Crystal	Case	Method	Remark	log10 of the uptake rate ratio of Cu(111) to SiOCH at 250 °C
clean Cu(111) vs. SiOCH modelled as methylated a-SiO2 with 2.8 Si-CH3/nm² and 1.4 OH/nm²	initial uptake of bis(ethylcyclopentadienyl)ruthenium after the inhibitor methanesulfonic acid (100 Pa; a layer with a one-molecule gap in each cell wherever it stays, which leaves SiOCH with none), precursor pressure of 10 Pa	transition-state theory on optB88-vdW//r²SCAN+rVV10 (no better than guessing on published processes)	r2SCAN+rVV10 missed its lab check on sticking probabilities; first steps on ideal surfaces, not a film's selectivity; one patch of a glass that a learned potential made; the slab may have a lower form; this approach missed its lab check on selectivity; uptake on Cu(111) is rough; uptake on SiOCH may be too high	2.4